* a single Ru adatom on one layer of pseudomorphic Zn on Cu(111): transition-state theory on RPBE with r2SCAN+rVV10's prefactor (remark: not checked against measurements; the adatom is metastable, as it's lower once it enters or rearranges the surface; functionals disagree on its spin; the added element's arrangement is assumed) hopping rate per path in the easiest direction at 25 °C 300000 s⁻¹, hopping rate per path in the easiest direction at 100 °C 7.7e+06 s⁻¹, hopping rate per path in the easiest direction at 250 °C 3.2e+08 s⁻¹, hopping rate per path in the easiest direction at 400 °C 2.5e+09 s⁻¹
* single Cu adatom on Ru(0001) with Sn in a quarter of its top layer: transition-state theory on RPBE with PBEsol's prefactor (remark: not checked against measurements; the added element's arrangement is assumed) hopping rate per path in the easiest direction at 25 °C 4200 s⁻¹, hopping rate per path in the easiest direction at 100 °C 230000 s⁻¹, hopping rate per path in the easiest direction at 250 °C 2.3e+07 s⁻¹, hopping rate per path in the easiest direction at 400 °C 2.9e+08 s⁻¹